Simulation summary

Formula & Symmetry & System & Functional & Electron affinity (EA) [eV] \\
\hline
GaSb & - & (110)-oriented film, thickness: approx. 11 Å & PBE & 4.07 \\
zinc-blende SiGe & F-43m & (110) surface, 9.8 Å film, hydrogen-capped & PBEsol & 3.49 \\
InBiSe₃ & #12 & free-standing 2D crystal, 1 monolayer & HSE06@PBE & 4.90 \\
tetragonal NbLaO₄ & - & (001)-oriented surface, film thickness 5.9 Å & TPSS & 2.55 \\
MoWS4 & C2/m & sheet, 1 layer & PBE+D3(BJ) & 3.98 \\
HfSSe & #12 & free-standing 2D crystal, 2L & HSE06@PBE & 4.84 \\
Ga₄InSb₅ & #160 & (112̄0)-oriented surface, film thickness 4.4 Å & RPBE & 3.44 \\
CdZnSe2 & P3m1 & (11-20) surface, 8.2 Å film & r2SCAN & 3.89 \\
fluorite-type SrCl2 & Fm-3m & (110) surface, 12.2 Å film & SCAN & 1.18 \\
Si₃Ge₂Sn & #44 & (010)-oriented surface, film thickness: 8.1 Å, termination: H & PBEsol & 3.59 \\
Al₅PAs₄ & #44 & (100)-oriented surface, film thickness 6.0 Å & PBE & 5.05 \\
AlInN₂ & #122 & (110)-oriented surface, film thickness 6.6 Å & PBEsol & 4.33 \\